DFT results

| crystal | symmetry | case | functional | remark | electron affinity χ [eV] |
|---|---|---|---|---|---|
| PbF3 | - | (001)-oriented film, with a thickness of about 9 Å | DFT-HSE06 | - | 5.54 |
| AgP2BiSe6 | R-3 | two-dimensional (2D) nanosheet, 2L | DFT (LDA) | - | 4.36 |
| CdZn2S2Se(10-10) slab | P63mc | 6.8 Å thick film | vdW-DF3-opt2 | - | 4.33 |
| bismuth niobate (BiNbO4) | Cmc21 | (110) surface, 7.6 Å thick film | MS2 | - | 4.22 |
| Na2UO4 | Pbam | (100) surface, 8.5 Å film | DFT-PBEsol | - | 4.06 |
| MgNiO3(100) slab | Pnma | 10.2 Å thick film | r2SCAN+rVV10 | - | 6.42 |
| lithium zirconate (Li2ZrO3) | Cmmm | (010) surface, 9.5 Å thick film | HSEsol | - | 1.81 |
| LaPtAs | - | (110)-oriented film, ~7 Å thick, indexed on the ordered crystal's axes | DFT-PBEsol | - | 3.57 |
| lutetium oxyselenide (Lu2O2Se) | P63/mmc | (11-20) surface, 5.6 Å thick film | DFT-PBEsol | - | 3.02 |
| Sr3SSe2(010) slab | Immm | 9.2 Å thick film | v2-sregTM | - | 2.13 |
| Mg3V2O8 | R-3m | (0001) surface, 4.6 Å film | DFT-PBEsol | - | 3.58 |
| As2OS2 | P1 | two-dimensional (2D) nanosheet, 2L | r2SCAN+rVV10 | - | 3.94 |
| AgCrO3F | C2/m | two-dimensional (2D) nanosheet, 2L | HSE06+D3 | - | 5.56 |
| TaNbO5 | P21/m | (010) surface, 3.8 Å film | DFT-r2SCAN | - | 3.88 |
| CuNiO2(100) slab | C2/m | 9.7 Å thick film | DFT-HSE06 | doubtful: this k-mesh is coarse for a metal | 3.23 |
| NaLuPo2(11-20) slab | R-3m | 4.4 Å thick film | DFT-PBEsol | - | 3.41 |
| Hf2N2Se(11-20) slab | P63/mmc | 5.4 Å thick film | DFT-PBEsol | - | 4.91 |
| FrNa2Bi | - | (010)-oriented film, approximately 8 Å thick, indexed in the ordered unit cell, with K on the outermost Na sites | TASK | - | 0.42 |
| MnCO3 | P2/c | (001) surface, 11.6 Å film | r2SCAN+rVV10 | not the ground state | 2.57 |
| PdSeI2(100) slab | P-1 | 12.3 Å thick film | DFT-r2SCAN | - | 5.25 |
| CoVO4(100) slab | C2/m | 11.0 Å thick film | r2SCAN+rVV10 | - | 7.31 |
| silver indium selenide (AgInSe2) | R-3m | (11-20) surface, 3.9 Å thick film | DFT-r2SCAN | - | 3.46 |
| In3Ga2P4Sb(11-20) slab | R3m | 8.2 Å thick film | vdW-DF3-opt2 | - | 4.10 |
| K2PtH4(100) slab | P42/mnm | 5.6 Å thick film | DFT-PBEsol | - | 1.58 |